Task: estimate the HSE06 hybrid DFT result for CsRbHfCl6 (space group F-43m).
Answer: calculated band gap 5.14 eV

Q: What does HSE06 hybrid DFT give for Si7C (space group I-42m) (under 10 GPa pressure)?
A: The calculated band gap is 0.87 eV.

Q: What does PBEsol+SOC give for eta-trimanganese dinitride (space group I4/mmm) (biaxially strained by +3% in the (001) plane)?
A: The calculated band gap is 0.00 eV.

Q: What does DFT (PBEsol) give for KSnS3 (space group P-1) (biaxially strained by -4.5% in the (001) plane)?
A: The calculated band gap is 1.21 eV.

Q: What does HSE06 hybrid DFT give for PtAl6Ge2 (space group P-62m)?
A: The calculated band gap is 0.00 eV.

Task: estimate the SCAN result for SrAuGa3 (space group I4mm) (lattice parameters set to SrNiGa3 values).
Answer: calculated band gap 0.00 eV

Task: estimate the HSE06 hybrid DFT result for GeSi3C3Sn (space group Cm).
Answer: calculated band gap 0.56 eV

Q: What does HSE06 hybrid DFT give for Lu2O3 (lutetium sesquioxide) (space group C2/m)?
A: The calculated band gap is 5.51 eV.
As measured, Lu2O3 (cubic, Ia-3) has a band gap of 5.8 eV.

Q: What does HSE06 hybrid DFT give for Rb2CaThO4 (space group P2/m) (+1.2% biaxial strain in the (010) plane)?
A: The calculated band gap is 4.56 eV.

Task: estimate the HSE06 hybrid DFT result for Sn3S5Te (space group P3m1) (lattice parameters set to Zr3S5Te values).
Answer: calculated band gap 0.00 eV

Task: estimate the rSCAN result for Cs2LiAlCl6 (space group Fm-3m) (+2.25% (111) biaxial strain, out-of-plane dimension fixed).
Answer: calculated band gap 4.54 eV

Q: What does r2SCAN meta-GGA give for ZnHg4Se5 (space group I-4m2) (on the lattice of CdHg4Se5)?
A: The calculated band gap is 0.00 eV.

Q: What does PBEsol+SOC give for Mg2EuAs2 (space group P-3m1) (biaxially strained by -1% in the (0001) plane)?
A: The calculated band gap is 0.00 eV.

Task: estimate the rMS-RPBEl result for KBaSeCl (space group P4/mmm).
Answer: calculated band gap 2.82 eV

Q: What does HSE06 hybrid DFT give for VNiSb (space group F-43m) (under 2.5 GPa pressure)?
A: The calculated band gap is 0.00 eV.

Task: estimate the HSE06 hybrid DFT result for ZrMoGeS6 (space group P3m1).
Answer: calculated band gap 0.00 eV

Q: What does HSE06 hybrid DFT give for 9R perovskite barium metasilicate (ε_[1-100] = -4.5%, uniaxial)?
A: The calculated band gap is 5.59 eV.

Task: estimate the GW (G₀W₀@PBEsol) result for MgCd3Te2S2 (space group Fmm2).
Answer: calculated band gap 1.65 eV

Task: estimate the HSE06 hybrid DFT result for Al7P4Sb3 (space group R3m) (lattice parameters set to Ga7P4Sb3 values).
Answer: calculated band gap 0.81 eV

Q: What does HSE06 hybrid DFT give for MgYZn2In (space group I-4m2)?
A: The calculated band gap is 0.00 eV.

Task: estimate the M06-2X result for MgZnO2 (space group P3m1) (+3% uniaxial strain along [0001]).
Answer: calculated band gap 6.72 eV
Experiment gives Mg0.5Zn0.5O (alloy) a band gap of 4.5 eV (film).

Task: estimate the DD-r2SCANH result for 2H-WS2 (space group P63/mmc) (+2% uniaxial strain along [1-100]).
Answer: calculated band gap 1.47 eV
In the lab, unstrained WS2 (P63/mmc) shows a band gap of 1.35 eV (indirect, bulk).

Task: estimate the HSE06 hybrid DFT result for Ir3PtCu4 (space group P4/mmm).
Answer: calculated band gap 0.00 eV

Q: What does mBJ give for ZnAl2SnN4 (space group I-4)?
A: The calculated band gap is 2.72 eV.